First-principles data

AlSc (Pm3̄m), substitutional Mo on the Sc site by RPBE on r2SCAN geometries → Mo site moment, m(Mo) 0 μ_B